DFT results

With r2SCAN+rVV10, we obtain for K3Er3SnS8 (R-3m) a 3p-projected electron count per S site in the occupied bands of 4.9 and an occupied S 3p band centre relative to the VBM of -1.55 eV.

Calculations on LaAg₂Zn₄ (I4/mmm) with r2SCAN meta-GGA yield a 5d-projected electron count per La site in the occupied bands of 3.1, an occupied La 5d band centre relative to E_F of -2.53 eV, a 4f-projected electron count per La site in the occupied bands of 0.2, an occupied La 4f band centre relative to E_F of -1.51 eV, a 4d-projected electron count per Ag site in the occupied bands of 9.8 and an occupied Ag 4d band centre relative to E_F of -5.11 eV.

With r2SCAN meta-GGA, we obtain for Co₂RhIr (I4̄m2) a 3d-projected electron count per Co site in the occupied bands of 7.7, an occupied Co 3d band centre relative to E_F of -2.71 eV, a 4d-projected electron count per Rh site in the occupied bands of 8.3, an occupied Rh 4d band centre relative to E_F of -3.24 eV, a 5d-projected electron count per Ir site in the occupied bands of 8.0 and an occupied Ir 5d band centre relative to E_F of -3.63 eV.

Calculations on Zr₄In₂CP (P3̄m1) with r2SCAN meta-GGA yield a 2p-projected electron count per C site in the occupied bands of 3.3, an occupied C 2p band centre relative to E_F of -3.06 eV, a 3p-projected electron count per P site in the occupied bands of 3.6 and an occupied P 3p band centre relative to E_F of -4.14 eV.

With r2SCAN meta-GGA, we obtain for Mg3Rh5 (Cmmm) a 4d-projected electron count per Rh site in the occupied bands of 8.5 and an occupied Rh 4d band centre relative to E_F of -2.35 eV.

Calculations on Mg₂Cu₂Zn (Immm) with r2SCAN meta-GGA yield a 3d-projected electron count per Cu site in the occupied bands of 9.8, an occupied Cu 3d band centre relative to E_F of -3.31 eV, a 3d-projected electron count per Zn site in the occupied bands of 10 and an occupied Zn 3d band centre relative to E_F of -7.49 eV.

Calculations on BaAuInAl₂ (I4mm) with r2SCAN meta-GGA yield a 5p-projected electron count per Ba site in the occupied bands of 5.9, an occupied Ba 5p band centre relative to E_F of -13.46 eV, a 5d-projected electron count per Au site in the occupied bands of 9.6, an occupied Au 5d band centre relative to E_F of -5.26 eV, a 5s-projected electron count per In site in the occupied bands of 1.3 and an occupied In 5s band centre relative to E_F of -5.48 eV.

With r2SCAN meta-GGA, we obtain for Cr₂GeC (R3̄m) a 2p-projected electron count per C site in the occupied bands of 3.3 and an occupied C 2p band centre relative to E_F of -4.65 eV.

With r2SCAN meta-GGA, we obtain for Y2Rh2Si3 (Cmcm) a 4d-projected electron count per Y site in the occupied bands of 2.2, an occupied Y 4d band centre relative to E_F of -2.70 eV, a 4d-projected electron count per Rh site in the occupied bands of 8.4, an occupied Rh 4d band centre relative to E_F of -2.71 eV, a 3p-projected electron count per Si site in the occupied bands of 2.8 and an occupied Si 3p band centre relative to E_F of -3.44 eV.

With r2SCAN meta-GGA, we obtain for MnZnSb (P2₁/m) a 3d-projected electron count per Mn site in the occupied bands of 5.8, an occupied Mn 3d band centre relative to E_F of -3.12 eV, a 3d-projected electron count per Zn site in the occupied bands of 10, an occupied Zn 3d band centre relative to E_F of -7.84 eV, a 5s-projected electron count per Sb site in the occupied bands of 1.8 and an occupied Sb 5s band centre relative to E_F of -9.99 eV.

With r2SCAN meta-GGA, we obtain for Pd₃Pt₇ (C2/m) a 4d-projected electron count per Pd site in the occupied bands of 9.2, an occupied Pd 4d band centre relative to E_F of -2.84 eV, a 5d-projected electron count per Pt site in the occupied bands of 8.9 and an occupied Pt 5d band centre relative to E_F of -3.28 eV.

With r2SCAN meta-GGA, we obtain for LaSnGe₂ (P4/mmm) a 5d-projected electron count per La site in the occupied bands of 2.4, an occupied La 5d band centre relative to E_F of -3.23 eV, a 4f-projected electron count per La site in the occupied bands of 0.2, an occupied La 4f band centre relative to E_F of -1.32 eV, a 5s-projected electron count per Sn site in the occupied bands of 1.4 and an occupied Sn 5s band centre relative to E_F of -7.06 eV.

With r2SCAN meta-GGA, we obtain for TiPd₈ (I4/mmm) a 3d-projected electron count per Ti site in the occupied bands of 2.6, an occupied Ti 3d band centre relative to E_F of -2.59 eV, a 4d-projected electron count per Pd site in the occupied bands of 9.3 and an occupied Pd 4d band centre relative to E_F of -2.74 eV.

Calculations on C₂₂H₂₂Ag₂N₈O₆S₂ (P1̄) with r2SCAN+rVV10 yield a 2p-projected electron count per N site in the occupied bands of 3.6, an occupied N 2p band centre relative to the VBM of -5.50 eV, a 1s-projected electron count per H site in the occupied bands of 0.7, an occupied H 1s band centre relative to the VBM of -6.90 eV, a 3p-projected electron count per S site in the occupied bands of 1.5 and an occupied S 3p band centre relative to the VBM of -7.03 eV.

Calculations on La₂SnSi₂ (Cmmm) with r2SCAN meta-GGA yield a 5p-projected electron count per Sn site in the occupied bands of 2.6, an occupied Sn 5p band centre relative to E_F of -2.13 eV, a 3p-projected electron count per Si site in the occupied bands of 2.7 and an occupied Si 3p band centre relative to E_F of -3.29 eV.

With r2SCAN meta-GGA, we obtain for Ba3Ag4Sn8 (C2/m) a 5p-projected electron count per Sn site in the occupied bands of 3.0 and an occupied Sn 5p band centre relative to E_F of -2.78 eV.

Calculations on YScPt₄Si₂ (Amm2) with r2SCAN meta-GGA yield a 3p-projected electron count per Si site in the occupied bands of 2.9 and an occupied Si 3p band centre relative to E_F of -4.63 eV.

Calculations on La2Zn3Ga4Sn (P-4m2) with r2SCAN meta-GGA yield a 4s-projected electron count per Ga site in the occupied bands of 1.3, an occupied Ga 4s band centre relative to E_F of -6.72 eV, a 4p-projected electron count per Ga site in the occupied bands of 2.5, an occupied Ga 4p band centre relative to E_F of -3.16 eV, a 5s-projected electron count per Sn site in the occupied bands of 1.2 and an occupied Sn 5s band centre relative to E_F of -8.35 eV.

Calculations on La2MnNi3Sb4 (P-4m2) with r2SCAN meta-GGA yield a 5d-projected electron count per La site in the occupied bands of 2.3, an occupied La 5d band centre relative to E_F of -2.94 eV, a 4f-projected electron count per La site in the occupied bands of 0.2, an occupied La 4f band centre relative to E_F of -1.77 eV, a 3d-projected electron count per Mn site in the occupied bands of 5.6 and an occupied Mn 3d band centre relative to E_F of -3.31 eV.

With r2SCAN meta-GGA, we obtain for Rb₄LiAg₃F₁₂ (Im3̄m) a 4p-projected electron count per Rb site in the occupied bands of 6.0, an occupied Rb 4p band centre relative to the VBM of -8.83 eV, a 4d-projected electron count per Ag site in the occupied bands of 9.2, an occupied Ag 4d band centre relative to the VBM of -3.45 eV, a 2p-projected electron count per F site in the occupied bands of 5.7 and an occupied F 2p band centre relative to the VBM of -3.31 eV.

With r2SCAN meta-GGA, we obtain for K₂Pb₂Ge₂O₇ (P3̄) a 3p-projected electron count per K site in the occupied bands of 6.0, an occupied K 3p band centre relative to the VBM of -11.43 eV, a 6s-projected electron count per Pb site in the occupied bands of 1.6, an occupied Pb 6s band centre relative to the VBM of -5.29 eV, a 6p-projected electron count per Pb site in the occupied bands of 1.2 and an occupied Pb 6p band centre relative to the VBM of -2.16 eV.

Calculations on monoclinic TlReO₄ with r2SCAN meta-GGA yield a 6s-projected electron count per Tl site in the occupied bands of 1.9, an occupied Tl 6s band centre relative to the VBM of -1.97 eV, a 6p-projected electron count per Tl site in the occupied bands of 0.4, an occupied Tl 6p band centre relative to the VBM of -3.62 eV, a 5d-projected electron count per Re site in the occupied bands of 3.9 and an occupied Re 5d band centre relative to the VBM of -4.81 eV.

With r2SCAN meta-GGA, we obtain for Sc4In3Si (Pmm2) a 3d-projected electron count per Sc site in the occupied bands of 1.8, an occupied Sc 3d band centre relative to E_F of -1.36 eV, a 5s-projected electron count per In site in the occupied bands of 1.2, an occupied In 5s band centre relative to E_F of -5.77 eV, a 5p-projected electron count per In site in the occupied bands of 2.6 and an occupied In 5p band centre relative to E_F of -2.25 eV.

With r2SCAN meta-GGA, we obtain for Nb₂RhPt (I4/mmm) a 4d-projected electron count per Nb site in the occupied bands of 4.2, an occupied Nb 4d band centre relative to E_F of -2.47 eV, a 4d-projected electron count per Rh site in the occupied bands of 8.2, an occupied Rh 4d band centre relative to E_F of -2.93 eV, a 5d-projected electron count per Pt site in the occupied bands of 8.8 and an occupied Pt 5d band centre relative to E_F of -4.15 eV.

With r2SCAN meta-GGA, we obtain for Mg2MnAl3 (Cmcm) a 3d-projected electron count per Mn site in the occupied bands of 5.9, an occupied Mn 3d band centre relative to E_F of -2.51 eV, a 3p-projected electron count per Al site in the occupied bands of 2.8 and an occupied Al 3p band centre relative to E_F of -3.49 eV.

Calculations on Pd₄Pt₇Sb (C2/m) with r2SCAN meta-GGA yield a 5p-projected electron count per Sb site in the occupied bands of 3.1 and an occupied Sb 5p band centre relative to E_F of -5.53 eV.

With r2SCAN meta-GGA, we obtain for Bi₅CuS₈ (C2) a 6s-projected electron count per Bi site in the occupied bands of 1.9, an occupied Bi 6s band centre relative to the VBM of -10.85 eV, a 6p-projected electron count per Bi site in the occupied bands of 2.2, a 3d-projected electron count per Cu site in the occupied bands of 9.7, an occupied Cu 3d band centre relative to the VBM of -1.54 eV and a 3p-projected electron count per S site in the occupied bands of 4.7.

Calculations on C17H17BrO4 (P-1) with r2SCAN+rVV10 yield a 2p-projected electron count per C site in the occupied bands of 2.7, an occupied C 2p band centre relative to the VBM of -4.77 eV, a 1s-projected electron count per H site in the occupied bands of 0.7, an occupied H 1s band centre relative to the VBM of -5.21 eV, a 2p-projected electron count per O site in the occupied bands of 4.4 and an occupied O 2p band centre relative to the VBM of -3.81 eV.

Calculations on Tl2HgHfCl6 (R3) with r2SCAN+rVV10 yield a 3p-projected electron count per Cl site in the occupied bands of 5.4 and an occupied Cl 3p band centre relative to the VBM of -2.01 eV.

Calculations on Sr₂RhPdGa₄ (Amm2) with r2SCAN meta-GGA yield a 4d-projected electron count per Rh site in the occupied bands of 8.5, an occupied Rh 4d band centre relative to E_F of -2.44 eV, a 4d-projected electron count per Pd site in the occupied bands of 9.3, an occupied Pd 4d band centre relative to E_F of -3.55 eV, a 4s-projected electron count per Ga site in the occupied bands of 1.2 and an occupied Ga 4s band centre relative to E_F of -6.33 eV.

With r2SCAN+rVV10, we obtain for RbKGeBr₄ (I4mm) a 4p-projected electron count per Ge site in the occupied bands of 1.7, a 4p-projected electron count per Br site in the occupied bands of 5.5 and an occupied Br 4p band centre relative to the VBM of -3.05 eV.

Calculations on SnAs₂Te₄ (Cmcm) with r2SCAN+rVV10 yield a 4p-projected electron count per As site in the occupied bands of 3.0, an occupied As 4p band centre relative to E_F of -4.22 eV, a 5s-projected electron count per Te site in the occupied bands of 1.9, an occupied Te 5s band centre relative to E_F of -11.13 eV, a 5p-projected electron count per Te site in the occupied bands of 4.1 and an occupied Te 5p band centre relative to E_F of -2.72 eV.